Q: What does DFT-r2SCAN give for an In atom (bonded to 5 O and 1 H; to 6 O without the defect; 2.01 Å from the defect) at an O vacancy holding two H (charge +2; as one H on metal and a hydroxyl; the missing O was bonded to 2 In and 2 Zn; nearest metals In at 2.2 Å, In at 2.6 Å, Zn at 2.7 Å, Zn at 3.0 Å and In at 3.8 Å) in a-In–Ga–Zn–O with cation ratio In:Ga:Zn = 2:1:2 (remark: such values missed their lab check, which had only other elements; a learned potential made the glass; the structure isn't a minimum in HSE06)?
A: The quadrupole coupling C_Q of ¹¹⁵In is 198 MHz and the field-gradient asymmetry η is 0.69.

Task: estimate the ωB97M-V with measured sublimation enthalpies result for the reaction Ru(CH2CHCHCH2)(PhEt)(g) + 24 H2O(g) → Ru(s) + 12 CO2(g) + 32 H2(g) (PhEt: ethylbenzene) (remark: this method missed its lab check).
Answer: reaction enthalpy at 298 K 9.42 eV

Q: What does DFT-r2SCAN give for Mg at the Al position (MgAl) in ordered Ga<sub>0.125</sub>Al<sub>0.875</sub>N (Cm) (an ordered alloy, on the 2a site with 4 N neighbours at a mean 1.90 Å)?
A: The Bader charge of the Mg atom (defect charge -1) is 1.69 e.

Task: estimate the RPBE result for W at the bcc Mo Σ9 (114)[1-10] symmetric tilt GB (one solute atom per 0.84 nm²) (remark: the same calculation in r2SCAN missed its lab check).
Answer: segregation energy from a substitutional site in bulk Mo (negative if bound) (most stable site) 0.01 eV